Simulation summary

- Mn-Fe-Co compound MnFe2Co3 (space group #123), (110)-plane biaxial strain: -2.4%: DFT-PBEsol total magnetic moment per atom 2.22 μ_B/atom
- InFeB2O6 (space group R-3), -2% uniaxial strain along [11-20]: r2SCAN+SOC (remark: not the ground state) total magnetic moment per atom 0.50 μ_B/atom
- MnSiO3 (space group R-3), +0.8% biaxial strain in the (0001) plane: HISS total magnetic moment per atom 0.00 μ_B/atom
- Ti-Co-Cu compound Ti4Co3Cu (space group #47), [100]–[010] shear strain: +4.5%: r2SCAN+rVV10 (remark: doubtful) total magnetic moment per atom 0.22 μ_B/atom
- NiPSe3 (nickel phosphorus triselenide) (space group #12), (001) in-plane biaxial strain of +3.6%, no out-of-plane cell relaxation: rVV10 (remark: not the ground state) total magnetic moment per atom 0.36 μ_B/atom
- ZrCo2As2 (space group I4/mmm), on the lattice of ZrCo2P2: BLYP total magnetic moment per atom 0.22 μ_B/atom
- strontium iron silver oxide (Sr2FeAgO6) (space group #148): PBEsol+SOC total magnetic moment per atom 0.35 μ_B/atom
- TiAs (titanium arsenide) (space group #187), (0001)-plane biaxial strain: -2%: DFT-PBEsol total magnetic moment per atom 0.35 μ_B/atom
- europium manganese cobalt phosphide (EuMnCoP2) (space group #119): DFT-r2SCAN (remark: doubtful: it relaxed to a cell whose proportions differ from the given one's by over 8%) total magnetic moment per atom 1.78 μ_B/atom
- ruthenium molybdenum nitride (Ru3Mo3N4) (space group #99): DFT-PBEsol total magnetic moment per atom 0.05 μ_B/atom
- praseodymium cobalt silicide (PrCoSi) (space group #129): DFT-r2SCAN (remark: 4f moments left out) total magnetic moment per atom 0.13 μ_B/atom
- iron palladium rhodium germanide (FePdRhGe) (space group #216): DFT (LDA) total magnetic moment per atom 0.80 μ_B/atom
- niobium cobalt nickel silicide (NbCoNiSi2) (space group #22): HISS total magnetic moment per atom 0.41 μ_B/atom
- barium iron cobalt oxide (Ba4FeCoO6) (space group #12): DFT (LDA) total magnetic moment per atom 0.38 μ_B/atom
- CrSbF6 (space group R-3): AM05+U total magnetic moment per atom 0.38 μ_B/atom
- Mn-Pd compound Mn7Pd (space group #229): HSEsol total magnetic moment per atom 3.75 μ_B/atom